r²SCAN+rVV10 gives a neutral Bi atom on Si's site in clean Si(001)-2×1 terminated by a monolayer of P (2.36 nm² slab cell) (remark: includes a rearrangement of the surface) an average length of the Bi–host bonds in the third atomic layer, directly beneath a dimer row of 2.59 Å.
r²SCAN+rVV10 gives a neutral Bi atom on Si's site in adsorbate-free Si(001)-(2×1) strained biaxially by +1.5% in the surface plane (2.44 nm² slab cell) (remark: the reference's carrier lies at the surface, so it depends on that one's depth) an average Bi–host bond length for Bi in the sixth atomic layer of 2.64 Å and a mean Bi–host bond length in the ninth atomic layer of 2.63 Å.
r²SCAN+rVV10 predicts that a neutral Bi atom on Sb's site in clean (110)-oriented InSb surface (1.80 nm² slab cell) has an average Bi–host bond length in the topmost atomic layer of 2.89 Å, a bond length averaged over all bonds from a second-atomic-layer Bi atom to the host lattice of 2.89 Å, an average Bi–host bond length for Bi in the third atomic layer of 2.90 Å, an average Bi–host bond length in the fourth layer of 2.88 Å and an average Bi–host bond length for Bi in the sixth atomic layer of 2.88 Å.